Simulation summary

compound	space group	functional	cell volume per atom [Å³/atom]
ZrTiO4	Cm	DFT (PBEsol)	13